## SrHfTaVCo2RuSb4 (R3m)
PBEsol results
modulus of rigidity: 55 GPa
Young's modulus E: 142 GPa

## Sc4Hf2Tc3Al3 (P-3m1)
r2SCAN results
modulus of rigidity: 55 GPa
Young's modulus E: 142 GPa

## FeNbO4 (P21/c)
r²SCAN+U results
modulus of rigidity: 100 GPa
Young's modulus E: 258 GPa

## ZrCu (P4/nmm)
r2SCAN results
modulus of rigidity: 49 GPa
Young's modulus E: 129 GPa
measured: ZrCu (amorphous): shear modulus = 31.25 GPa (metallic glass), Young's modulus = 84 GPa (metallic glass, compression test)

## Au2PbP2 (Cmcm)
r²SCAN+rVV10 results
modulus of rigidity: 31 GPa
Young's modulus E: 85 GPa

## Ag2CdSiTe4 (I-4)
r2SCAN results
modulus of rigidity: 14 GPa
Young's modulus E: 39 GPa

## Mg2FeGaAl2O8 (C2221)
r²SCAN+U results
modulus of rigidity: 106 GPa
Young's modulus E: 270 GPa

## Li3Pt4Al (Im-3m)
r2SCAN results
modulus of rigidity: 69 GPa
Young's modulus E: 180 GPa

## K3Bi2InS6 (P-3m1)
r²SCAN+rVV10 results
modulus of rigidity: 26 GPa
Young's modulus E: 65 GPa

## Mg4NiO5 (P63/mmc)
r²SCAN+U results
modulus of rigidity: 121 GPa
Young's modulus E: 295 GPa

## AuOCl (R-3)
r2SCAN results
modulus of rigidity: 19 GPa
Young's modulus E: 51 GPa

## ordered Hg0.5Cd0.5P2 (C2221)
r²SCAN+rVV10 results
modulus of rigidity: 25 GPa
Young's modulus E: 63 GPa